- trigonal V4Ca7LiO12 in P3m1, no. 156: HSE06 hybrid DFT atomic volume 12.0 A^3/atom
- trigonal Ra2As (01-13) surface in P-3m1, no. 164: r2SCAN+rVV10 surface energy per unit area 0.32 J m-2
- orthorhombic Nb6SrO16 in Amm2, no. 38: r2SCAN meta-GGA net magnetic moment μ 0.00 μ_B/atom
- monoclinic ScMn4N5 in C2/m, no. 12: r2SCAN meta-GGA modulus of elasticity in shear 114 GPa, Young's modulus (Y) 288 GPa
- alpha-P4S4 in C2/c: r2SCAN+rVV10 formation energy from the elements -0.16 eV per atom [measured: P4S4 (phase not stated): formation enthalpy = -170.5 kJ/mol (298 K)]
- monoclinic Rb2GeBr4 (101) surface in P2_1/m, no. 11: r2SCAN meta-GGA VBM depth below vacuum 5.60 eV
- Ca3N26 in P-1: r2SCAN meta-GGA incompressibility 22 GPa
- vacancy-ordered double perovskite Cs2TeI6: r2SCAN meta-GGA net magnetic moment μ 0.00 μ_B/atom
- tetragonal BeZn3O4 in I-42m, no. 121: DD-RSH-CAM with spin-orbit coupling theoretical DD-RSH-CAM Eg(min. direct) − Eg(fundamental) 0.00 eV
- tetragonal Ta2BaO6 in P4/mmm, no. 123: r2SCAN meta-GGA net magnetic moment μ 0.00 μ_B/atom
- anti-CdCl2-type Y2C: r2SCAN+D4 weighted surface energy of the Wulff shape 1.07 J m-2, Wulff shape flatness 1.31, degree of elongation of the equilibrium particle shape 1, energy of formation for a particle 5 nanometres in size -0.215 eV per atom
- cubic Ti4CN3 in Pm-3m, no. 221: r2SCAN meta-GGA modulus of elasticity in shear 210 GPa, Young's modulus (Y) 507 GPa